According to HISS, nitrogen substituting for oxygen in amorphous indium gallium oxide with In:Ga = 1:2 (O site originally coordinated by two Ga at 1.84 and 1.88 Å and one In at 2.17 Å) (remark: a learned potential made the glass; not checked against measurements, and a related check on crystals missed; one site in one model; includes a lasting rearrangement of the glass) has a (+/-) level's depth below the conduction band minimum of 1.12 eV and a (+/-) level relative to the valence band maximum of 2.61 eV.
According to DFT (PBEsol), H migration along a Σ3 [1-10](111) symmetric tilt boundary of bcc-Mo (remark: the same calculation in r2SCAN missed its lab check) has a segregation energy relative to the most stable site in bulk Mo (negative = favourable) of -0.98 eV.
At the LAK level, Lu<sub>4</sub>Ru<sub>7</sub>Ge<sub>6</sub> (lutetium ruthenium germanide) (Im-3m) (after r2SCAN structural relaxation) shows a Sharvin conductance per unit area through the (001) plane of 0.294 ×10¹⁵ S/m², a Sharvin conductance per unit area through the (110) plane of 0.303 ×10¹⁵ S/m² and a Sharvin conductance per unit area through the (111) plane of 0.304 ×10¹⁵ S/m².
According to ωB97M-V//ωB97X-D3(BJ), the gas-phase dissociation AlMe(NMe3) → Al(NMe3) + CH3 (remark: not checked against measurements) has a bond dissociation energy (BDE) at 0 K of 3.08 eV.
At the ωB97M-V/SMD//B3LYP-D4 level, Ge-Ge scission by H2O(l) (Ge model cluster: Ge(GeH<sub>3</sub>)F<sub>2</sub>-GeH<sub>3</sub>) (+3 explicit H2O, pure H2O, direct, no adduct) (remark: this method missed its lab check; ωB97M-V's barriers for Ge and SiGe are far above those from measured etch rates) shows a gas-phase electronic component of the free-energy barrier at 25 °C of 125.9 kJ/mol, an implicit solvation term in ΔG‡ (25 °C) of -27.0 kJ/mol, a ZPE contribution to ΔG‡ at 25 °C of -0.1 kJ/mol, a ΔH‡_thermal (25 °C, excl. ZPE) of -1.2 kJ/mol and an entropy correction (-TΔS) to the Gibbs activation energy at 25 °C of 46.1 kJ/mol.
According to DFT (r2SCAN), an O atom (bonded to 2 In and 1 Ga; 3.09 Å from the defect) at an O vacancy (charge +2; the missing O was bonded to 2 In and 1 Ga; nearest metals In at 2.2 Å, In at 2.4 Å, Ga at 2.8 Å, Ga at 3.1 Å and Ga at 3.4 Å) in amorphous indium-gallium oxide (1:1 In:Ga) (remark: such values missed their lab check; a learned potential made the glass; includes a lasting rearrangement of the glass) has a ¹⁷O QCC (C_Q) of 5.39 MHz and a η<sub>Q</sub> of 0.46.
According to r²SCAN+rVV10, a t-ZrO<sub>2</sub> (001) slab in vacuum (P42/nmc, 5 cation layers) (hkl relative to a 3.6 Å × 3.6 Å × 5.2 Å cell, unpassivated) (remark: not checked against measurements) has an effective coordination number in cation layer 1 from the surface, averaged over both faces of 4.6, an effective coordination number in cation layer 2 from the surface, averaged over both faces of 5.7 and an effective coordination number in cation layer 3 from the surface, averaged over both faces of 6.0.
According to DFT (r2SCAN), wurtzite GaN alloyed with Mg and Mo at 12.5% and 4.17% of the cation sites, respectively (unstressed single-domain crystal, disorder represented by a single Ga<sub>40</sub>Mg<sub>6</sub>Mo<sub>2</sub>N<sub>48</sub> quasirandom cell) (remark: not checked against measurements) has an elastic stiffness coefficient c11 (Voigt notation) of 317 GPa, an elastic stiffness coefficient c12 (Voigt notation) of 125 GPa, an elastic stiffness coefficient c13 (Voigt notation) of 94 GPa, an elastic stiffness coefficient c33 (Voigt notation) of 322 GPa and an elastic stiffness coefficient c44 (Voigt notation) of 86 GPa.
According to r²SCAN on r²SCAN+rVV10 geometries, substitutional aluminum at the Hf site in the 180° polarization domain wall lying on (110) in Pca2_1 Hf<sub>0.5</sub>Zr<sub>0.5</sub>O<sub>2</sub> (with the tetragonal pattern reversed and the polar layers in register, cations ordered in planes that alternate along c, charge -1, defect at (0, 0, 0) of the non-polar parent's cell, one defect per 74 Å² of wall, wall moving with oxygen crossing the cation plane) (remark: not checked against measurements; depends on the cell's width; uncorrected for its images' field, which can attract the wall) has an activation energy of the single wall step that crosses the defect, taken in the easier direction of 0.284 eV, a barrier to the wall stepping through the defect in the less favorable direction of 0.458 eV, an E<sub>a</sub> for domain-wall motion past the defect (overall, easy direction) of 0.437 eV and an overall energy barrier for the domain wall to pass the defect, harder direction of 0.458 eV.
At the rev-vdW-DF2 on r²SCAN+rVV10 geometries level, single In atom on free-standing ML h-BN with an B-rich 5-7 tilt grain boundary (B-B bonds, misorientation 21.8°) (remark: the same calculation in r2SCAN+rVV10 missed its lab check) shows an E<sub>sheet</sub> + E<sub>free</sub> atom − E<sub>sheet</sub>+atom at the most stable site of 0.75 eV, an energy at the penetration transition state, referenced to the free atom of 6.19 eV, a ΔE at the most stable site, relative to an adatom on the defect-free sheet of -0.46 eV and an energy of the penetration transition state referenced to the adatom on the pristine sheet of 6.48 eV.
At the HSE06 (relaxed in HSE06) level, O at an interstitial site in amorphous In-Ga-Zn oxide (In:Ga:Zn = 4:2:3 at. ratio) (averaged over sites) (remark: a learned potential made the glass; not checked against measurements, and a related check on crystals missed) shows a (0/-) level's depth below the conduction band minimum of 0.32 eV, a (-/2-) level's depth below the conduction band minimum of 1.25 eV, a (0/2-) level relative to the valence band maximum of 1.50 eV, a (0/-) level relative to the valence band maximum of 1.95 eV and a (-/2-) level relative to the valence band maximum of 1.02 eV.
According to ωB97M-V/SMD//B3LYP-D4 with no outer waters and a literature proton hydration energy, the aqueous equilibrium [FeF3(H2O)2]⁻ ⇌ [FeF3(OH)]²⁻ + H2O + H⁺ (remark: this method missed its lab check; the method's mean absolute error on like measurements is 4.1 log units) has a dissociation constant (pKa, 25 °C) of 12.8 and a ΔG° of reaction at 25 °C of 73.0 kJ/mol.
At the hybrid DFT (HSE06) level, As on Si's site next to interstitial F in 4H-SiC (P63mc) (in its lowest form at each charge) (remark: the pair may not be bound; not checked against measurements) shows a (2+/0) level relative to the valence band maximum of 0.51 eV, a dε(+2/0)/dP, referenced to the VBM of -5 meV/GPa and a pressure coefficient of the energy separation from the (+2/0) level up to the CBM of 7 meV/GPa.
At the r²SCAN+rVV10 level, a polar Pca2_1 Hf<sub>0.5</sub>Zr<sub>0.5</sub>O<sub>2</sub>(001) slab between two NbN(110) electrodes held at the same potential (8 cation planes thick, ordered alloy, rock-salt NbN strained to fit the film, abrupt single-domain model, polarization counted from cubic fluorite, at the interface that the polarization points away from) (remark: not checked against measurements; the film reconstructed here) shows a d(outermost film cations–first electrode plane) of 2.47 Å, an electrode rumpling (first atomic layer) of 0.55 Å, an areal charge density σ of the nearer electrode half from Bader analysis of 1.73 e/nm², an average Bader charge per O atom in the film's outermost O layer of -1.33 e and a max. height of film O above the film's terminating cation layer of 1.27 Å.
As measured, Ga2O3 (β, C2/m) has a defect level above the valence band of 0.165 eV (film, for N, acceptor). At the DD-r²SCAN level, a N<sub>O</sub> center in beta-Ga<sub>2</sub>O<sub>3</sub> (C2/m) (at the O site with 3 Ga neighbors (average distance 1.87 Å), spin moment 1 μB in the 0 charge state and 0 μB in the -1 charge state, with the -1 charge state in a metastable structure) shows a (0/-) level relative to the valence band maximum of 3.84 eV and a (0/-) level's depth below the conduction band minimum of 1.70 eV.
According to hybrid DFT (HSE06), a near-interface Ge vacancy in a pseudomorphic Si<sub>0.75</sub>Ge<sub>0.25</sub>/Si(001) heterostructure (Si<sub>0.75</sub>Ge<sub>0.25</sub> side of interface 1, depth 0.7 Å, 4 Si first neighbours) (remark: one site in one model) has a net spin magnetic moment in charge state 0 of 0.00 μ_B and a shortest distance between Si atoms on opposite sides of the vacancy, charge state 0 of 2.85 Å.
According to r²SCAN+rVV10, In/1H-MoTe<sub>2</sub> free-standing monolayer with one Te2 double vacancy, both Te atoms of a column removed (one In atom) (remark: this method missed its lab check) has an E<sub>sheet</sub> + E<sub>free</sub> atom − E<sub>sheet</sub>+atom at the most stable site of 2.56 eV, a most favorable site energy measured from bulk indium of 0.09 eV and a ΔE at the most stable site, relative to an adatom on the defect-free sheet of -1.29 eV.
According to r²SCAN-D4//rev-vdW-DF2, solid Mo(C4H6)3 (C4H6 has SMILES C=CC=C) (molecular solid with P63/m symmetry, 2-formula-unit primitive cell, idealized ordered version of a disordered crystal) (remark: the same calculation in rev-vdW-DF2 missed its lab check on differences between like compounds; melting and decomposition are ignored; this method overstates metal-organics' vapor pressures, on average over tenfold) has a decimal logarithm of the saturated vapour pressure in Pa at 25 °C of 0.2, a decimal logarithm of the saturated vapour pressure in Pa at 75 °C of 2.2, a decimal logarithm of the saturated vapour pressure in Pa at 125 °C of 3.7, a decimal logarithm of the saturated vapour pressure in Pa at 175 °C of 4.9 and a subl. temp. (VP = 1 mmHg) of 345 K.
According to r²SCAN ΔSCF on r²SCAN+rVV10 geometries, a Hf atom (in C9H17HfN2; bonded to 2 N and 5 C, and to 2 Si of the surface) of the adsorbed product of the step HfCp(NMe2)3 → Hf(C5H5)(NMe2)2* + NMe2* on bare Si(100), with buckled dimers (p(2×2)) (coverage 0.85 per nm²) (remark: its lab check passed, but had no case like this; its calibration, in a metal, may not carry over; the product may have lower forms; less sure, as electrons probably drifted into a level that the hole pulls down; less sure for a transition metal in a compound) has an E<sub>B</sub>(Hf 4f7/2) (adsorbate-free surface E<sub>vac</sub> = 0, calibrated to one experimental line) of 21.06 eV.
At the hybrid DFT (HSE06) level, Al on Sn's site in rutile SnO2 (P42/mnm) (charge 0, spin 1/2, about C2v symmetry, nucleus: Al with 6 O at 1.85 to 2.12 Å, part of the defect, 2.12 Å from the atom with the most spin) (remark: the isotropic part lacks core polarization) shows a principal ²⁷Al hyperfine coupling of smallest magnitude of -9.65 MHz, an intermediate-magnitude principal component of A(²⁷Al) of -12.3 MHz and a principal ²⁷Al hyperfine coupling of largest magnitude of -12.5 MHz.
According to r²SCAN+rVV10, wurtzite-type GaN with yttrium substituted on 16.7% of the cation sites (film orientation (0001), +1% biaxial strain, single quasi-random Ga<sub>40</sub>Y<sub>8</sub>N<sub>48</sub> supercell, lowest unconstrained path located for switching 48 formula units) has a volume per cation site at the transition state of 25.07 Å^3, a ratio of lattice constants c/a at the transition state of 1.586 and a computed electronic band gap (at the transition state) of 2.0 eV.
At the rev-vdW-DF2 level, SiH<sub>2</sub>Cl adsorbed on the Ni(111) surface shows a minimum adsorbate–surface Si–Ni distance of 2.18 Å, a minimum adsorbate–surface H–Ni distance of 1.55 Å, a length of the Si–H bond in the adsorbed state of 1.79 Å and a length of the Si–Cl bond in the adsorbed state of 2.05 Å.
According to DFT (r2SCAN), an O atom (bonded to 2 In and 2 Zn; 3.79 Å from the defect) at interstitial H (charge -1; as a hydroxyl; nearest metals In at 2.5 Å, In at 2.6 Å, In at 2.6 Å, Ga at 2.9 Å and In at 3.0 Å) in a-InGaZnO (In:Ga:Zn = 1:2:1) (remark: not checked against measurements; a learned potential made the glass; it may ionize in a larger cell; metals trap two of the electrons, and in HSE06 such forms are almost never as stable as charge +1; includes a lasting rearrangement of the glass; without the cell's charged background, about 0.2 eV higher per unit of positive charge; with the core hole its sign may differ) has an initial-state O 1s core-level binding energy shift relative to the O average in the defect-free film of -0.01 eV and a defect-induced initial-state shift in the O 1s binding energy of the same atom of 0.10 eV.
At the DFT (PBEsol) level, a Fe<sub>Nb</sub> center in Nb (Im-3m) (remark: it's magnetic in only some functionals) shows an on-site magnetic moment of the Fe point defect, component along the net moment of the supercell of 0.00 μ_B.
At the HSE06 ΔSCF on r²SCAN geometries level, a C<sub>O</sub> center in HfZrO<sub>4</sub> (hafnium zirconium oxide) (Pc) (polar orthorhombic phase, Hf and Zr in alternate (001) planes, charge -2, on the O site with 2 Hf at 2.12 to 2.24 Å and 2 Zr at 2.15 to 2.26 Å, atom: O with 2 Hf at 2.10 to 2.16 Å and 1 Zr at 2.12 Å, 4.2 Å from the defect) (remark: such values missed their lab check) shows an O 1s core-level shift relative to the same site in the perfect crystal of -0.52 eV and a ΔE<sub>B</sub>(O 1s) relative to the perfect-crystal O site average of -0.76 eV.
At the PBE0-D3(BJ)//ωB97X-D3(BJ) level, e + BCl<sub>2</sub>(NH<sub>2</sub>) → NH<sub>2</sub> + BCl<sub>2</sub>+ + 2e (dissociative ionization, gas phase) (remark: not checked against measurements) shows a thermodynamic energy threshold E<sub>thr</sub> at 0 K of 13.09 eV.
At the DFT (r2SCAN) level, a Cr<sub>i</sub> center in cubic Sc<sub>2</sub>O<sub>3</sub> (Ia-3) shows a Bader charge of the Cr atom in charge state +5 of 2.08 e, a Bader charge of the Cr atom in charge state +4 of 1.94 e, a Bader charge of the Cr atom in charge state +3 of 1.70 e, a Bader charge of the Cr atom in charge state +2 of 1.38 e, a Bader charge of the Cr atom in charge state +1 of 1.07 e and a Bader charge of the Cr atom in charge state 0 of 0.74 e.
According to hybrid DFT (HSE06), a B<sub>Mo</sub> center in 3R-MoS<sub>2</sub> (remark: not checked against measurements) has a FWHM at room temperature of the luminescence from electron capture by a centre of charge 0 of 0.17 eV.
According to RPBE ΔSCF on r²SCAN+rVV10 geometries, a surface Ti atom (bonded to H and 5 N; 0.1 Å below the adsorbate-free surface's top heavy atom; one of 4 alike) beside reacted trisilylamine (rearranged) on clean TiN(100) (at a coverage of 0.86/nm²) (remark: its lab check passed, but had no case like this; other products may be lower) has a binding energy offset of the titanium 2p3/2 photoemission peak from the substrate's own peak of -0.03 eV.
At the DFT (r2SCAN) level, an O atom (bonded to 2 In, 1 Ga and 1 Zn; 3.93 Å from the defect) at interstitial H (charge -1; as a hydroxyl; nearest metals Ga at 2.4 Å, Ga at 2.4 Å, Zn at 2.6 Å, Zn at 3.1 Å and Zn at 3.1 Å) in amorphous InGaZnO4 (remark: not checked against measurements; a learned potential made the glass; metals trap two of the electrons, and in HSE06 such forms are almost never as stable as charge +1; includes a lasting rearrangement of the glass; without the cell's charged background, about 0.2 eV higher per unit of positive charge; with the core hole its sign may differ) shows an initial-state O 1s core-level binding energy shift relative to the O average in the defect-free film of 0.10 eV and a defect-induced initial-state shift in the O 1s binding energy of the same atom of -0.06 eV.
According to PBEsol at r²SCAN's lattice, Si<sub>Al</sub>–N<sub>O</sub> in alpha-Al<sub>2</sub>O<sub>3</sub> (C1-symmetric defect with net charge 0) has a Si–N bond length at the defect of 1.727 Å.
According to ωB97X-D3(BJ), the abstraction reaction SiH<sub>2</sub>Cl<sub>2</sub> + OH → SiHCl<sub>2</sub> + H<sub>2</sub>O in the gas phase has a distance between the Si and H atoms of the reacting bond in the first reactant of 1.47 Å, a Si–H Mayer bond order in the first reactant (reacting bond) of 0.94 and a Hirshfeld charge q_Si in reactant 1 of 0.35 e.